First-principles data

* orthorhombic ZnS (zinc sulfide) [C222]: rVV10 crystal density 4.376 g/cm^3, average nearest-neighbor distance 2.406 Å, average nearest-neighbor distance around Zn (CN = 2) 2.406 Å; vs measured: ZnS (phase not stated): density = 4 g/cm³ (pigment)